Calculated properties

Crystal & Symmetry & Theory & m$_{e}$* [m_e] \\
\hline
KH2PO3S & Cm & r²SCAN & 0.47 \\